OsTc7N4 (P-3m1) by DFT-r2SCAN → depth of absorption at 30.4 nm by TDDFT 20.6 nm, depth of absorption at 58.4 nm by TDDFT 4.2 nm, reflectance at 30.4 nm by TDDFT 0.48 %, reflectance at 58.4 nm by TDDFT 32.5 %